Simulation summary

α-LiGaO2 (space group R-3m) by an optimally tuned hybrid with spin-orbit coupling -> theoretical band gap 6.96 eV [lab value: LiGaO2 (orthorhombic, Pna21): band gap = 5.6 eV]
TlPbRu2O7 (space group Imma, #74) by DFT (r2SCAN) -> largest atomic moment 1.09 μB, magnetisation 0.00 T, size of the spin polarisation at Fermi level 0.00 %, lead of parallel spins over the best other order -48 meV per magnetic atom
Sr2ScHf2ON4 (space group R3m, #160) by DFT (r2SCAN) -> volume 13.5 Å³ per atom
Nd2SeS2 (space group Pnma) by HSE06+D3 (remark: 4f levels left out) -> theoretical band gap 1.08 eV
SbBO3 (space group P21/c, #14) by DFT (r2SCAN) -> formation energy -1.95 eV per atom
RaBa(O2)2 (space group P21/m, #11) by G0W0@r2SCAN -> theoretical band gap by G0W0 6.03 eV
RbMnZnAs2 (space group Pnma, #62), (0 0 1) slab by DFT (r2SCAN) -> work function 3.54 eV
Ba2In2Te3 (space group I213, #199) by hybrid DFT (HSE06) -> theoretical least direct gap 1.57 eV, theoretical band gap with spin-orbit coupling 1.30 eV
Rb2ZnMn2Se4 (space group Ibam, #72) by DFT (r2SCAN) -> volume 27.5 Å³ per atom
ZnIn2GeN4 (space group Pc) by the study of doping limits (r2SCAN, against HSE06's band edges) -> n-type doping limit below the conduction-band bottom -1.20 eV, p-type doping limit above the valence-band top 1.25 eV
BiAlF6 (space group R-3, #148) by DFT (r2SCAN) -> formation energy -3.19 eV per atom
NiCu2Al3 (space group R3m, #160) by DFT (r2SCAN) -> bulk modulus 131 GPa
spinel CdCr2O4 (space group Fd-3m) by DFT (r2SCAN) -> shear modulus 56 GPa, Young's modulus 152 GPa
K2ZnZrSe3S (space group Cm) by r2SCAN+rVV10 -> formation energy -1.41 eV per atom
LiGe2(AsO4)3 (space group R-3c, #167) by r2SCAN+rVV10 -> theoretical band gap 3.07 eV
lithium metahafnate (space group C2/c, #15), H interstitial defect (H(i)) by DFT (r2SCAN) -> binding energy of one added H atom -2.84 eV, volume that one added H atom takes up 6.5 Å³, change of the cell's net moment with one H atom added 1 μB